When KGeON (Pca21) is calculated with DFT-r2SCAN, the k²_max (thickness-shear mode) is 0.5 %, the maximum clamped-film piezoelectric constant e_31,f is 0.18 C/m2 and the maximum piezoelectric energy-harvesting figure of merit (FOM) is 0.48 GPa. When NbO2 (niobium oxide) (C2) is calculated with DFT-r2SCAN, the average on-site force constant of Nb is 450 N/m and the average on-site force constant of O is 201 N/m.